{"formula": "BeI3Rb", "sg": "C2/m", "case": "substitutional Se on the I site (Se_{I}) (3-fold site), 1 out of 18", "xc": "r2SCAN meta-GGA", "ΔE_sub [eV]": 1.33}